Computed values

amorphous In-Ga-Zn oxide (In:Ga:Zn = 1:2:1), H atom (neighbours Zn at 1.72 Å (which has 4 O); nearest O at 2.29 and 2.31 Å) with the most spin in its sphere at interstitial H (charge 0; as H on metal; nearest metals Zn at 1.7 Å, Ga at 2.3 Å, Ga at 2.6 Å, Ga at 2.9 Å and Ga at 3.0 Å) by LAK on r2SCAN geometries (remark: a learned potential made the glass; this form is never the stable one in HSE06) → Fermi contact term of the ¹H hyperfine interaction 1013 MHz, principal hyperfine parameter Aii of ¹H (smallest in magnitude) 1012 MHz, principal ¹H hyperfine coupling constant of intermediate magnitude 1013 MHz, ¹H hyperfine coupling tensor principal component (largest in magnitude) 1015 MHz
low-density a-InGaZnO4 (ρ = 5.24 g/cm³), H atom (neighbours Zn at 1.64 Å (which has 3 O); nearest O at 2.53 and 2.71 Å) with the most spin in its sphere at an O vacancy holding two H (charge +1; as two H on metals; the missing O was bonded to 2 Ga and 2 Zn; nearest metals Ga at 1.8 Å, Zn at 2.1 Å, Ga at 2.7 Å, Zn at 3.0 Å and Zn at 3.6 Å) by r²SCAN (remark: a learned potential made the glass; the structure isn't a minimum in HSE06; this form is never the stable one in HSE06) → Fermi contact term of the ¹H hyperfine interaction 811 MHz, principal hyperfine parameter Aii of ¹H (smallest in magnitude) 810 MHz, principal ¹H hyperfine coupling constant of intermediate magnitude 811 MHz, ¹H hyperfine coupling tensor principal component (largest in magnitude) 814 MHz
non-crystalline In–Ga–Zn oxide with [In]:[Ga]:[Zn] = 1:3:6, H atom (neighbours Zn at 1.81 Å (which has 5 O), Zn at 1.83 Å (4 O); nearest O at 2.18 and 2.52 Å) with the most spin in its sphere at interstitial H (charge 0; as H on metal; nearest metals Zn at 1.8 Å, Zn at 1.8 Å, Ga at 2.9 Å, Ga at 2.9 Å and Zn at 3.2 Å) by LAK on r2SCAN geometries (remark: a learned potential made the glass; the structure isn't a minimum in HSE06; this form is never the stable one in HSE06) → Fermi contact term of the ¹H hyperfine interaction 805 MHz, principal hyperfine parameter Aii of ¹H (smallest in magnitude) 803 MHz, principal ¹H hyperfine coupling constant of intermediate magnitude 805 MHz, ¹H hyperfine coupling tensor principal component (largest in magnitude) 808 MHz
amorphous indium-zinc oxide (1:2 In:Zn), H atom (neighbours Zn at 1.69 Å (which has 4 O), In at 2.06 Å (5 O); nearest O at 2.23 and 2.48 Å) with the most spin in its sphere at interstitial H (charge 0; as H on metal; nearest metals Zn at 1.7 Å, In at 2.1 Å, In at 2.5 Å, Zn at 2.9 Å and Zn at 3.0 Å) by LAK on r2SCAN geometries (remark: a learned potential made the glass; the structure isn't a minimum in HSE06; this form is never the stable one in HSE06) → Fermi contact term of the ¹H hyperfine interaction 614 MHz, principal hyperfine parameter Aii of ¹H (smallest in magnitude) 612 MHz, principal ¹H hyperfine coupling constant of intermediate magnitude 613 MHz, ¹H hyperfine coupling tensor principal component (largest in magnitude) 617 MHz